{"formula": "V3N", "sg": "C2221", "xc": "r2SCAN", "density [g/cc]": 6.13, "atomization energy per atom [eV atom⁻¹]": 5.50, "density of states at the Fermi level [per eV per atom]": 0.609, "measured": "V3N (hexagonal): density = 5.99 g/cm³"}
{"formula": "marcasite-type ruthenium ditelluride", "sg": "Pnnm", "xc": "r2SCAN", "density [g/cc]": 8.53, "decomposition energy ΔEd (compound minus competing phases) [meV atom⁻¹]": -398, "atomization energy per atom [eV atom⁻¹]": 4.01, "measured": "RuTe2 (pyrite, Pa-3): density = 9.066 g/cm³"}
{"formula": "ReB3", "sg": "P-3m1", "xc": "r2SCAN", "density [g/cc]": 10.81, "decomposition energy ΔEd (compound minus competing phases) [meV atom⁻¹]": 36, "atomization energy per atom [eV atom⁻¹]": 6.78, "density of states at the Fermi level [per eV per atom]": 0.20}
{"formula": "GaSbS", "sg": "Pnma", "xc": "r²SCAN+rVV10", "density [g/cc]": 5.02, "decomposition energy ΔEd (compound minus competing phases) [meV atom⁻¹]": 29, "atomization energy per atom [eV atom⁻¹]": 3.46}
{"formula": "Sc2SbTe", "sg": "P63/mmc", "xc": "r2SCAN", "density [g/cc]": 5.51, "decomposition energy ΔEd (compound minus competing phases) [meV atom⁻¹]": -13, "atomization energy per atom [eV atom⁻¹]": 4.49, "density of states at the Fermi level [per eV per atom]": 0.63}
{"formula": "silver bismuth disulfide (AgBiS2)", "sg": "P3121", "xc": "r2SCAN", "density [g/cc]": 6.79, "decomposition energy ΔEd (compound minus competing phases) [meV atom⁻¹]": -2, "atomization energy per atom [eV atom⁻¹]": 3.09, "measured": "AgBiS2 (room-temperature phase, hexagonal, P-3m1): density = 6.94 g/cm³ (298 K, X-ray)"}
{"formula": "Ba3In2Ge4", "sg": "P31m", "xc": "r2SCAN", "density [g/cc]": 5.64, "decomposition energy ΔEd (compound minus competing phases) [meV atom⁻¹]": 38, "atomization energy per atom [eV atom⁻¹]": 3.54, "density of states at the Fermi level [per eV per atom]": 0.39}
{"formula": "Rb2MgCl4", "sg": "Pnma", "xc": "r2SCAN", "density [g/cc]": 2.11, "decomposition energy ΔEd (compound minus competing phases) [meV atom⁻¹]": 43, "atomization energy per atom [eV atom⁻¹]": 3.40}
{"formula": "boron monoxide (BO)", "sg": "Pnnm", "xc": "r2SCAN", "density [g/cc]": 2.03, "atomization energy per atom [eV atom⁻¹]": 6.42}
{"formula": "Ta6SnGe", "sg": "Pm-3", "xc": "r2SCAN", "density [g/cc]": 14.88, "atomization energy per atom [eV atom⁻¹]": 6.98, "density of states at the Fermi level [per eV per atom]": 1.232}
{"formula": "ThH2S", "sg": "Pmmn", "xc": "r2SCAN", "density [g/cc]": 7.71, "decomposition energy ΔEd (compound minus competing phases) [meV atom⁻¹]": -61, "atomization energy per atom [eV atom⁻¹]": 4.67}
{"formula": "zinc cyanamide (ZnCN2)", "sg": "R-3m", "xc": "r²SCAN+D4", "density [g/cc]": 4.17, "decomposition energy ΔEd (compound minus competing phases) [meV atom⁻¹]": 37}
{"formula": "Ba2Cu2O5", "sg": "Pna21", "xc": "r²SCAN+U", "density [g/cc]": 5.28, "decomposition energy ΔEd (compound minus competing phases) [meV atom⁻¹]": 40}
{"formula": "TiV3C4", "sg": "R-3m", "xc": "r2SCAN", "density [g/cc]": 5.62, "decomposition energy ΔEd (compound minus competing phases) [meV atom⁻¹]": 51, "atomization energy per atom [eV atom⁻¹]": 6.79, "density of states at the Fermi level [per eV per atom]": 0.50}
{"formula": "LaGe5", "sg": "Immm", "xc": "r2SCAN", "density [g/cc]": 6.55, "decomposition energy ΔEd (compound minus competing phases) [meV atom⁻¹]": 114, "atomization energy per atom [eV atom⁻¹]": 4.15, "density of states at the Fermi level [per eV per atom]": 0.43}
{"formula": "Sc4Hf2Tc3Al3", "sg": "P-3m1", "xc": "r2SCAN", "density [g/cc]": 7.04, "decomposition energy ΔEd (compound minus competing phases) [meV atom⁻¹]": 59, "atomization energy per atom [eV atom⁻¹]": 5.31, "density of states at the Fermi level [per eV per atom]": 0.45}